Sc3ZrAs4 in Pm-3m was studied in r2SCAN, where its bulk elastic modulus equals 102 GPa.
orthorhombic LiAgCu2HfTe2S2 in Cmm2 was studied in r2SCAN, where its theoretical E_gap equals 1.71 eV.